crystal	symmetry	functional	reflectance (450 nm) [%]	reflectance (550 nm) [%]	reflectance (633 nm) [%]	reflectance (650 nm) [%]
Y-Ru-Rh compound Y₅RuRh₄	#123	r2SCAN meta-GGA	34	43	53	56